Calculated properties

vdW-DF-cx run on Ni5AlSe2 in No. 139 finished: average DOS within approximately ±0.2 eV of the Fermi level = 0.562 states/eV per atom
HSE06 run on Mg2Pb3Se3S2 in No. 44, uniaxial strain ε = +1.5% along [100] finished: distance from lead to the furthest atom in its first coordination sphere = 3.212 Å, average strain perpendicular to the loading direction = -0.417 %
r2SCAN+D3(BJ) run on W2MoReSe8 in No. 44 finished: cell parameter a = 3.283 Å, b-axis length = 26.11 Å, c = 5.732 Å, crystallographic density Dx = 8.665 g/cm3, average nearest-neighbor distance = 2.516 Å, minimum first-shell distance around Se = 2.481 Å
PBEsol+D3(BJ) run on C8H20AsLiO4 in No. 15, external pressure of 6 GPa finished: theoretical energy gap = 0.0 eV
PET-OMat-S (machine-learned potential) run on InGeP in P3m1 finished: E_f = -0.1 eV atom⁻¹
r²SCAN run on Zr4TiIn5 in No. 123 finished: reflectivity R(λ = 589 nm) = 46.96 %, refractive index n (λ = 589 nm) = 3.083, extinction coefficient at 589 nm = 2.565, refractive index n (λ = 193 nm) = 1.187, extinction coefficient at 193 nm = 2.901
LDA run on Pb2SeBr2 in No. 166, uniaxial strain ε = -3.6% along [1-100] finished: conduction-band effective mass = 0.26 m_0
CAM-B3LYP run on LiAg2SbCl6 in R3 finished: theoretical energy gap = 6.8 eV